Computed values

[HSE06+D3] AgInP2S5Se [P1, No. 1]: volume = 22.6 Å³ per atom
[MACE-MPA-0 (machine-learned potential)] CrHf2N4Ti [Imma, No. 74], Imma configuration, 46% heteroatomic pairs: volume = 10.4 Å³ per atom
[r²SCAN] BaCa5O6 [C2/m, No. 12]: volume = 15.1 Å³ per atom
[GGA-PBEsol] CrMoO8Sm2 [I-4m2, No. 119]: volume = 14.7 Å³ per atom